[transition-state theory on r2SCAN+rVV10 (no better than guessing on published processes)] disordered RuO2 layer on Ru(0001), with 3.8 OH per nm² (a model of ruthenium's native oxide) versus amorphous SiO2 with 4.1 OH per nm², initial uptake of HfCl4 after the inhibitor acetic acid (100 Pa; a layer with a one-molecule gap in each cell wherever it stays), precursor at 10 Pa (remark: this method missed its lab check on sticking probabilities; first steps on ideal surfaces, not a film's selectivity; one patch of a glass that a learned potential made; the slab has a lower form; this approach missed its lab check on selectivity; uptake on SiO2 may be too low; uptake on oxidised Ru is rough): log10 of the uptake rate on oxidised Ru over that on SiO2 (150 °C) = 0.0, log10 of the uptake rate on oxidised Ru over that on SiO2 (250 °C) = 0.2